crystal, space group, system, method, remark, result
protonolysis reaction IrF6 + (CH3)3CNH2 → Ir((CH3)3CNH)F5 + HF in the gas phase, -, -, transition-state theory with Eckart tunneling on r2SCAN-D4//ωB97X-D3(BJ), "the same calculation in ωB97M-V missed its lab check on rates; needs a change of spin, so may be far slower; strong spin-orbit coupling is left out", "log10 k at 100 °C (quartet path, high-pressure limit, k in cm³ molecule⁻¹ s⁻¹) -24.9; log10 k at 200 °C (quartet path, high-pressure limit, k in cm³ molecule⁻¹ s⁻¹) -22.4; log10 k at 300 °C (quartet path, high-pressure limit, k in cm³ molecule⁻¹ s⁻¹) -20.8; log10 k at 400 °C (quartet path, high-pressure limit, k in cm³ molecule⁻¹ s⁻¹) -19.6"
a 6-layer stack of WS2 in AbA BcB AbA BcB AbA BcB stacking, -, "sites lettered from the bottom, anions in capitals", rev-vdW-DF2 with spin-orbit coupling, not checked against measurements, fraction of the CBM probability density in layer 5 from the bottom 21 %; fraction of the CBM probability density in layer 6 from the bottom 6 %
β-Ga2O3(010) slab with a fluorinated surface holding 11.6 F per nm², -, "ligand transfer F* + SiHCl(CH3)2 → Cl* + SiHF(CH3)2, which hands Cl to a top Ga atom (originally bonded to 3 F and 2 O), simulation cell with a 1.37 nm² cross-section parallel to the surface", ωB97M-V//r2SCAN+rVV10, "not checked against measurements; the ligand ends on another atom; the surface is metastable, as it has a lower form", "overall reaction energy, separated reactants to separated products -0.75 eV"
low quartz (silicon dioxide), -, "Sb_Si, charge 0, spin 1/2, about C1 symmetry, nucleus: O with 1 Si at 1.62 Å and 1 Sb at 1.97 Å, 1.97 Å from the atom with the most spin", HSE06, -, atomic p spin population ρp (PAW sphere) 0.201 electrons
otherwise H-passivated Si(110) surface, -, "reaction AsH2* + H* → AsH* + H2(g) (elimination from an adsorbed fragment; the group's H leaves with the other site's H) at two bonded surface atoms (Si-AsH2 and Si-H), calculated in a cell of 1.25 square nanometers", RPBE//r2SCAN+rVV10, not checked against measurements; the path's product lies well above the lowest, "ΔE_rxn (to separated products) 1.82 eV; reaction energy (to the adsorbed products, before desorption) 1.84 eV; E_des of the gas-phase product -0.03 eV"
amorphous InGaZnO4 surface with an OH density of 6.9 nm⁻², -, "etch step HCl(g) → Cl (on 1 Ga) + H (on 1 O) (HCl splitting its H-Cl bond, starting over Zn and O), simulation cell with a 1.16 nm² cross-section parallel to the surface", rev-vdW-DF2//r2SCAN+rVV10, "not checked against measurements; one patch of a glass that a learned potential made; other bonds change too; the surface is metastable, as it has a lower form", energy of the lowest-lying product found for the same dissociation relative to the separated reactants (connectivity may differ from that written) -1.55 eV
overall reaction MoBr4(g) + 2 Si2H6(g) = MoSi2(s) + 2 SiBr2(g) + 6 H2(g), -, -, optB88-vdW//rev-vdW-DF2, "this method missed its lab check, putting depositions too far uphill", "E_elec(products) − E_elec(reactants) -1.01 eV; ΔrG at 200 °C, pi = 1 bar for every gas -3.86 eV; ΔrG at 300 °C, pi = 1 bar for every gas -4.39 eV; ΔrG at 400 °C, pi = 1 bar for every gas -4.92 eV"
gaseous RuF4, -, name: ruthenium tetrafluoride, PBE0-D3(BJ)//ωB97X-D3(BJ), not checked against measurements, first vertical ionization energy 12.56 eV; VEA 3.88 eV; EA (adiabatic) 4.25 eV; anion vertical detachment energy 4.41 eV
Bi(SH)⁺ formation via neutral loss of SH from Bi(SH)2⁺ in the gas phase, -, -, ωB97M-V//ωB97X-D3(BJ), not checked against measurements, energy of dissociation at 0 K 2.42 eV
O interstitial in amorphous Ga-Zn-O (Ga:Zn = 1:2), -, "site relaxing to an O–O peroxide dimer in the 0 charge state, with neighbors Ga at 1.90 Å and Zn at 2.08 Å on one end, two Zn at 1.92 and 1.98 Å on the other", r²SCAN, "a learned potential made the glass; not checked against measurements, and a related check on crystals missed; one site in one model", (0/2-) level relative to the valence band maximum 0.48 eV
NiAl, Pm-3m, "Br migration by the interstitial mechanism, at the highest saddle for diffusion in three dimensions, Br next to 2 Ni and 3 Al, host Al displaced off the lattice sites", r²SCAN, -, net Bader charge of bromine -1.09 e; Bader atomic volume of bromine 17.9 Å^3
ZrHCl⁻ + Cl dissociation channel of electron attachment to an isolated ZrHCl2 molecule, -, -, r2SCAN-D4//ωB97X-D3(BJ), not checked against measurements, thermodynamic threshold (T = 0 K) 4.37 eV
V_S near the h-BN/1L-MoS2 interface, -, "z = 1.5 Å into the ML MoS2 from interface 2, site with 3 Mo nearest neighbours", HISS, one site in one model; includes a wider rearrangement of the stack; not converged with the cell's size; a broken-symmetry spin state; the same calculation in HSE06 missed its lab check, ε(0/-1) − E_VBM (monolayer MoS2) 1.26 eV
bare Ru(0001), -, "reaction RuO4 → RuO4* (between the inhibitors) at a full inhibitor layer of CF3COOH (bound by CF3COOH → C2O2F3* + ½ H2; 6.3 per nm²), 1.57 nm² cell", r2SCAN+rVV10, "not checked against measurements; the inhibitors move aside, over an unknown barrier; the top may be a constrained point on the way into the layer", apparent barrier (transition state vs. separated reactants) 2.27 eV; activation barrier from the adsorbed state 2.56 eV
clean AlN(10-10) surface after uptake of 8.6 Cl atoms/nm², -, simulation cell with a 0.93 nm² cross-section parallel to the surface, HSE06//r2SCAN+rVV10, "a rebuilt layer, which a real surface needn't reach", HOMO level of the slab's upper half relative to vacuum -8.15 eV; LUMO energy of the top half of the slab with respect to the vacuum level -5.26 eV
gas-phase reaction W(OEt)6 + NH3 → W(NH2)(OEt)5 + EtOH, -, -, r2SCAN-D4//PBE0-D3(BJ), not checked against measurements; the barrier from the reactants' complex may be much higher, "enthalpy of activation at 298 K (one step, relative to separated reactants) 98.7 kJ/mol"
hexagonal AlTi2C, P63/mmc, Si_Ti, r²SCAN, not checked against measurements, heat of solution of silicon (references: bulk Si and bulk Ti) 2.99 eV
amorphous In-Ga-Zn-O (In:Ga:Zn = 1:1:4), -, O atom (of those within 4 Å) whose 1s level changes most at an O vacancy (charge 0), LAK with a full core hole on r2SCAN geometries, such values missed their lab check; a learned potential made the glass; some sites may ionize in a larger cell; some sites include a lasting rearrangement of the glass, "O K-edge onset shift relative to the same atom without the defect, averaged over 16 sites -0.27 eV; defect-induced shift of the O K-edge XAS onset for the same atom (lowest of 16 sites) -0.71 eV; maximum signed shift among 16 sites of the O K-edge NEXAFS onset from that of the same atom in the defect-free cell 0.29 eV; O K-edge onset shift std. dev. (1σ, 16 sites) 0.28 eV; shift in the O K-edge absorption threshold from that of the same atom with no defect, average of the 4 sites with bonds to 1 gallium and 3 zinc atoms -0.13 eV; shift of the onset of the O K-edge absorption (relative to the same atom without the defect, mean over the 4 sites where it's bonded to 4 Zn) -0.34 eV"
gaseous Ni(CO)3, -, name: tricarbonylnickel, ωB97M-V//ωB97X-D3(BJ), -, Ni 3d contribution to the hole orbital after ionisation without geometry relaxation 91 %; Ni 4s contribution to the hole orbital after ionisation without geometry relaxation 8 %; rms radius of the hole orbital for vertical ionization 0.8 angstrom
step Ti(C2H5)I3* + H* → TiI3* + C2H6* on the Al-terminated γ-TiAl(110) surface, -, -, RPBE//rev-vdW-DF2, this method puts whole depositions too far uphill, "surface reaction energy ΔE, each adsorbate in its own cell -0.58 eV"
gaseous MoCl3(PMe3)2, -, name: trichlorobis(trimethylphosphine)molybdenum, ωB97X-D3(BJ), -, zero-point vibrational energy 6.405 eV
vitreous MgSiO3, -, "one H2 molecule, lowest-energy site in one cell, centered 2.22 Å from the nearest atom of the pristine glass, shortest contact H–Mg 2.21 Å", rev-vdW-DF2 on r2SCAN+rVV10 geometries, not checked against measurements; a learned potential made the glass, E(host + dissolved gas) − E(host) − E(free gas) -0.08 eV
Hf adatom on a free-standing InSe monolayer containing a single top-layer Se vacancy, -, "relaxed adsorption configuration, approached from below", r2SCAN+rVV10, this method missed its lab check; the atom pulls one of the sheet's from its place, out-of-plane position relative to the sheet center plane -3.13 angstrom
two-dimensional GeS monolayer with the SnS-type lattice, -, "under +2% uniaxial strain along the zigzag direction, armchair lattice constant fixed, relaxed from a polar initial structure", LDA, not checked against measurements, normal component of the 2D stress tensor along armchair (tension-positive convention) 0.56 N/m; 2D stress in the zigzag direction (tensile positive) 1.13 N/m
fcc Cu symmetric tilt Σ5 (310)/[001] GB with Al solute, -, area per solute atom of 0.81 nm², r²SCAN, only its sign was checked against measurements, "solute-induced change in the work of separation per solute atom in the Rice-Wang model, lowest-energy site on either fracture surface (negative = embrittling) 0.13 eV; ΔW_sep per unit area with the solute on its preferred fracture surface, at the most stable site 0.03 J/m^2"
gas-phase ion-pair formation e⁻ + PO(OMe) → PO⁻ + OCH3⁺ (rearranged) + e⁻, -, -, r2SCAN-D4//ωB97X-D3(BJ), not checked against measurements, thermodynamic threshold (T = 0 K) 10.24 eV
ring-C6 adsorbed on Si-terminated C54-TiSi2(111), -, ring-C6: a ring of bare carbon atoms, RPBE//rev-vdW-DF2, the same calculation in rev-vdW-DF2 missed its lab check; the surface itself rearranges, "E_f (vs. CH4(g), H2(g)) 12.73 eV"
an isolated pair of neutral Ba and Ta atoms, -, "lowest electronic state found, head-on collision, by centre-of-mass energy", scalar-relativistic CCSD(T), "not checked against measurements; lacks spin-orbit coupling, which matters here", r_min at 30 eV 1.575 angstrom; r_min at 100 eV 1.279 angstrom
m-zirconium dioxide, -, Mn_i, DD-RSH-CAM, a lower state may be missing; less sure for a partly filled d or f shell; a charge may not be stable; this method missed its lab check, (-/3-) level relative to the valence band maximum 6.17 eV; (-/3-) level's depth below the conduction band minimum 0.12 eV
hydroxylated wurtzite ZnO(0001) with 5.6×10¹⁴ cm⁻² bridging OH groups, -, "reaction O-H* + Sn(tBu)(NMe2)3 → O-Sn(tBu)(NMe2)2* + HNMe2 (first ligand exchange), cell cross-section 1.08 nm² parallel to the surface", HSE06-D3(BJ)//r2SCAN+rVV10, r2SCAN+rVV10 missed its lab check on barriers; the polar slab has an unscreened field, "activation energy from the adsorbed state 0.17 eV; apparent activation energy (TS relative to the separated reactants) -1.74 eV; reverse barrier from the adsorbed products 0.69 eV; max(Ej − Ei) over all states i and later states j of the reaction path, including the desorbed state 0.44 eV"
fluorite-type platinum dialuminide, Fm-3m, "(001) single crystal, transport along [110], fully diffuse surface scattering (p = 0)", r2SCAN + a Boltzmann size-effect model, not checked against measurements; its bulk resistivity comes from a calculation that missed its lab check, square-wire resistivity at 295 K and 5 nm linewidth 23.8 μΩ·cm; square-wire resistivity at 295 K and 10 nm linewidth 15.0 μΩ·cm; square-wire resistivity at 295 K and 20 nm linewidth 10.7 μΩ·cm
4H-silicon carbide, P63mc, "Re_Si, Si(h) site, total magnetization 1 μ_B (q = 0) and 0 μ_B (q = -1)", r²SCAN, this method missed its lab check, (0/-) level relative to the valence band maximum 2.22 eV; (0/-) level's depth below the conduction band minimum 0.39 eV